Fe5Pd (P6/mmm) / DFT-r2SCAN / density ρ: 7.94 g/cm3 / energy relative to competing phases: 387 meV/atom / cohesive energy of the solid: 4.22 eV/atom / density of states at the Fermi level: 0.89 per eV per atom
Ho2ScHfRe6Os2 (P3m1) / DFT-PBEsol / density ρ: 16.45 g/cm3 / energy relative to competing phases: 27 meV/atom / density of states at the Fermi level: 0.87 per eV per atom
AlIrCl6 (R3) / r²SCAN+rVV10 / density ρ: 4.08 g/cm3 / energy relative to competing phases: -7 meV/atom / cohesive energy of the solid: 3.70 eV/atom
LaMoO4 (P21/c) / r²SCAN+U / density ρ: 6.13 g/cm3 / energy relative to competing phases: 22 meV/atom